{"formula": "Ba3In2O6", "sg": "I4/mmm, #139", "xc": "r²SCAN", "crystal density [g/cc]": 6.41, "decomposition energy (negative if stable) [meV per atom]": -16, "cohesion energy [eV per atom]": 4.95}
{"formula": "Br3Ca3P", "sg": "Pm-3m, #221", "case": "(310) facet", "xc": "r²SCAN+rVV10", "surface energy per unit area [J m⁻²]": 0.61}
{"formula": "AsSbSe3", "sg": "P2_1/c, #14", "xc": "diffusion Monte Carlo on cohesion (with LDA's fixed nodes)", "atomisation energy per atom calculated with diffusion QMC [eV per atom]": 2.87}
{"formula": "BKMgO3", "sg": "P2_13, #198", "xc": "r²SCAN", "modulus of elasticity in shear [GPa]": 26, "modulus of elasticity in tension [GPa]": 69}